DFT results

tetragonal Ag2Bi2O2SSe (space group P4mm), tellurium replacing sulfur, 1 in 4
functional: r²SCAN+D3(BJ)
theoretical widest gap near the Fermi level: 0.809 eV
theoretical gap between filled and empty levels: 0.809 eV

orthorhombic Zr2CoNiPd2Ge3 (space group Amm2)
functional: HSE06
remark: doubtful: the cell and its end members may not have kept one structure
energy of mixing from Zr2CoPd3Ge3 and Zr2CoNi3Ge3 in the Amm2 structure: 14.69 meV/atom

cubic MgZrZn2 (space group Fm-3m), (110) surface plane, 11.5 Å film
functional: HSE06
work function: 4.3 eV

triclinic Ir3Pt2Pd (space group P-1)
functional: MS0
density of states within about 0.4 eV of the Fermi level: 1.197 states/eV per atom

monoclinic Lu4Te3S2O2 (space group C2)
functional: PBEsol
hole mass (harmonic mean over directions): 0.235 m_e

monoclinic CoCu2Al4 (space group Cm), (010) surface plane, 4.1 Å film
functional: EAM (force field)
surface energy: 1.5 J/m²

trigonal Cd5ZnS2Te4 (space group P3m1)
functional: DD-PBE0
theoretical widest gap near the Fermi level: 0.996 eV
theoretical gap between filled and empty levels: 0.996 eV

MnSn4Te5 (space group I4)
functional: PBEsol
remark: not the ground state
formation energy: -0.2 eV per atom

orthorhombic Sc7Co2Se2 (space group Imm2), (010) surface plane, 20.7 Å film
functional: optPBE-vdW
remark: doubtful: it includes the strain energy of another functional's geometry
surface energy: 1.8 J/m²

InAsS3, phosphorus replacing arsenic in a sheet, 1 in 4
functional: vdW-DF3-opt2
ionization energy: 6.0 eV

tetragonal Ti5Pt3 (space group P-4m2)
functional: HSE12s
density of states within about 0.4 eV of the Fermi level: 0.521 states/eV per atom

tetragonal Rb2HgO2 (space group I4/mmm), (110) surface plane, 11.6 Å film
functional: HLE17
ionization energy: 4.9 eV